Computed values

At the r2SCAN+U shifted to the HSE06 gap level, Co1 F4 K1 in Cmcm, no. 63 shows a long-wavelength refractive index of 1.53, a high-frequency dielectric constant ε_∞ of 2.33, an index of refraction at 589 nm of 1.55, a Δn (long-wavelength limit) of 0.078, a birefringence at 589 nm of 0.086 and a constringence of 29.
According to r2SCAN+rVV10 shifted to the HSE06 gap, Ga7 Se10 in R32, no. 155 has a long-wavelength refractive index of 2.59, a high-frequency dielectric constant ε_∞ of 6.69, an index of refraction at 589 nm of 2.78, a Δn (long-wavelength limit) of 0.020, a birefringence at 589 nm of 0.042 and a lowest photon energy with direct absorption coefficient α_dir ≥ 1 μm⁻¹ of 2.67 eV.
According to r2SCAN+rVV10 shifted to the HSE06 gap, Cl1 O4 Re1 Sn1 in Pmn2_1, no. 31 has a long-wavelength refractive index of 2.20, a high-frequency dielectric constant ε_∞ of 4.82, an index of refraction at 589 nm of 2.30, a Δn (long-wavelength limit) of 0.085, a birefringence at 589 nm of 0.126 and a constringence of 15.
According to r2SCAN+rVV10 shifted to the HSE06 gap, Br2 Cl6 Ga2 Mg1 in P-3, no. 147 has a long-wavelength refractive index of 1.67, a high-frequency dielectric constant ε_∞ of 2.77, an index of refraction at 589 nm of 1.69, a Δn (long-wavelength limit) of 0.051, a birefringence at 589 nm of 0.057 and a constringence of 37.
According to r2SCAN+U shifted to the HSE06 gap, K2FeCl5·H2O in Pnma has a long-wavelength refractive index of 1.74, a high-frequency dielectric constant ε_∞ of 3.01, an index of refraction at 589 nm of 1.80, a Δn (long-wavelength limit) of 0.058, a birefringence at 589 nm of 0.071 and a constringence of 14. Measurements on K2FeCl5·H2O (Pnma) find a refractive index of 1.75 (erythrosiderite, at 589 nm, single tabulated value).
According to r2SCAN shifted to the HSE06 gap, S5 Sn1 Tb2 in Pbam, no. 55 has a long-wavelength refractive index of 2.89, a high-frequency dielectric constant ε_∞ of 8.36, an index of refraction at 589 nm of 3.24, a Δn (long-wavelength limit) of 0.103, a birefringence at 589 nm of 0.213 and a lowest photon energy with direct absorption coefficient α_dir ≥ 1 μm⁻¹ of 1.48 eV.
According to r2SCAN+rVV10 shifted to the HSE06 gap, Cl3 Er1 N1 Sm1 in C2/m, no. 12 has a long-wavelength refractive index of 2.00, a high-frequency dielectric constant ε_∞ of 3.99, an index of refraction at 589 nm of 2.05, a Δn (long-wavelength limit) of 0.064, a birefringence at 589 nm of 0.077 and a constringence of 27.
At the r2SCAN+U shifted to the HSE06 gap level, F4 Ge1 Mn1 in C2/c, no. 15 shows a long-wavelength refractive index of 1.68, a high-frequency dielectric constant ε_∞ of 2.84, an index of refraction at 589 nm of 1.71, a Δn (long-wavelength limit) of 0.023, a birefringence at 589 nm of 0.024 and a constringence of 35.
According to r2SCAN+rVV10 shifted to the HSE06 gap, K6 Mo1 P4 in P6_3mc, no. 186 has a long-wavelength refractive index of 2.50, a high-frequency dielectric constant ε_∞ of 6.27, an index of refraction at 589 nm of 3.38, a Δn (long-wavelength limit) of 0.044, a birefringence at 589 nm of 0.520 and a lowest photon energy with direct absorption coefficient α_dir ≥ 1 μm⁻¹ of 1.64 eV.
According to r2SCAN+rVV10 shifted to the HSE06 gap, C5H12BaCl2O11P2 in C2/m has a long-wavelength refractive index of 1.60, a high-frequency dielectric constant ε_∞ of 2.57, an index of refraction at 589 nm of 1.62, a Δn (long-wavelength limit) of 0.033, a birefringence at 589 nm of 0.034 and a constringence of 61.
According to r2SCAN shifted to the HSE06 gap, Bi2 Ca1 O6 in P-31m, no. 162 has a long-wavelength refractive index of 2.05, a high-frequency dielectric constant ε_∞ of 4.21, an index of refraction at 589 nm of 2.14, a Δn (long-wavelength limit) of 0.093, a birefringence at 589 nm of 0.084 and a constringence of 13.
According to r2SCAN shifted to the HSE06 gap, SrCa4(PO4)3F in P63 has a long-wavelength refractive index of 1.65, a high-frequency dielectric constant ε_∞ of 2.72, an index of refraction at 589 nm of 1.66, a Δn (long-wavelength limit) of 0.002, a birefringence at 589 nm of 0.002 and a constringence of 75.
At the r2SCAN shifted to the HSE06 gap level, NaCu2CmF8 in I422, no. 97 shows a long-wavelength refractive index of 1.55, a high-frequency dielectric constant ε_∞ of 2.40, an index of refraction at 589 nm of 1.56, a Δn (long-wavelength limit) of 0.038, a birefringence at 589 nm of 0.044 and a constringence of 49.
At the r2SCAN shifted to the HSE06 gap level, Ba1 F10 Zr2 in C2/c, no. 15 shows a long-wavelength refractive index of 1.52, a high-frequency dielectric constant ε_∞ of 2.30, an index of refraction at 589 nm of 1.53, a Δn (long-wavelength limit) of 0.019, a birefringence at 589 nm of 0.020 and a constringence of 81.
At the r2SCAN+rVV10 shifted to the HSE06 gap level, Ba6 Se5 Te1 in C2/m, no. 12 shows a long-wavelength refractive index of 2.22, a high-frequency dielectric constant ε_∞ of 4.91, an index of refraction at 589 nm of 2.36, a Δn (long-wavelength limit) of 0.001, a birefringence at 589 nm of 0.001 and a constringence of 9.4.
At the r2SCAN+U+rVV10 shifted to the HSE06 gap level, Ca3 Cl8 Ni1 in R-3m, no. 166 shows a long-wavelength refractive index of 1.72, a high-frequency dielectric constant ε_∞ of 2.95, an index of refraction at 589 nm of 1.74, a Δn (long-wavelength limit) of 0.043, a birefringence at 589 nm of 0.047 and a constringence of 41.